Q: What does WC give for Mg2SnSiAs4 (I-4)?
A: The median energy of optical transitions is 3.533 eV.